Sn2Si3Ge5 (space group Imm2), +3% uniaxial strain along [010], other dimensions held by DFT-LDA (remark: doubtful: the gap is so narrow that the bands may be crossed or inverted) => theoretical band gap 0.1 eV
Rb₂BrCl (space group P4/mmm, tetragonal) by GW (G0W0@LDA) => theoretical band gap 6.8 eV